Computed values

free-standing (101) slab of tetragonal (P42/nmc) Hf0.5Zr0.5O2 with 5 cation layers, indices based on a 3.6 × 3.6 × 5.2 Å unit cell, layered Hf/Zr ordering, 1 adsorbed NH3 per face, 45 Å² surface cell | r2SCAN on r2SCAN+rVV10 geometries (remark: not checked against measurements) | bulk energy difference ΔE, parent phase minus monoclinic (P21/c) phase 114.1 meV per cation
NiAl (Pm-3m), O migration by the interstitial mechanism | PBEsol + harmonic transition-state theory on rescaled r2SCAN geometries and vibrations (remark: not checked against measurements; rough, as the barrier is comparable to kT; most of the impurity would be trapped at vacancies, so a measured diffusivity would be lower) | log₁₀ D (D in m²/s) at 100 °C -9.0 | log₁₀ D (D in m²/s) at 400 °C -8.5 | log₁₀ D (D in m²/s) at 800 °C -8.3 | effective activation energy of diffusivity, −kB d(ln D)/d(1/T), at 400 °C 0.06 eV | common logarithm of the diffusion frequency factor D₀ in m²/s at 400 °C -8.0
gaseous TeHF, name: fluorohydridotellurium | ωB97X-D3(BJ) | Te–H interatomic distance 1.655 Å | Te–F interatomic distance 1.912 Å | angle F-Te-H 94 °
bcc Mo(211) with one adsorbed Mo atom per cell, 146 Å² surface cell | LAK + Boltzmann transport (remark: the same calculation in r2SCAN missed its lab check) | non-specularity 1 − p of electron scattering (0 if specular) 0.609 | resistivity size-effect coefficient per surface, Δρ × t, thick-film limit, average over current directions 7.23 μΩ cm nm | Δρ·d per surface, thick-film limit, I ∥ [1-1-1] 6.58 μΩ cm nm | Δρ·d per surface, thick-film limit, I ∥ [01-1] 7.88 μΩ cm nm | diffuse scattering cross-section per defect, σ_diff 35.8 Å² | rise in ρd above the clean-surface value, normalised to one defect per nm² 4.25 μΩ cm nm